Simulation summary

Crystal & Symmetry & Case & Method & Remark & Defect formation enthalpy ΔH_f [eV] \\
\hline
ScCuIn & P31m & neutral In-on-Sc antisite, 27-atom cell, from the pure elements & HSE06 & doubtful: it includes the strain energy of another functional's geometry & 1.42 \\
ordered Sn0.5Ge2Si0.5N4 & #82 & neutral Ge vacancy, 28-atom host supercell, chemical potentials taken from the elemental phases & r2SCAN & - & 7.73 \\
ordered W0.25Mo0.75Se1.75Te0.25 & #6 & neutral Mo vacancy (next to 6 Se), 24-atom host supercell, chemical potentials taken from the elemental phases & r2SCAN & doubtful: it includes the strain energy of another functional's geometry & 5.05 \\
Pd5CuSe8 & I-4m2 & neutral C interstitial, 28-atom cell, from the pure elements & BEEF-vdW & doubtful: it includes the strain energy of another functional's geometry & 3.34 \\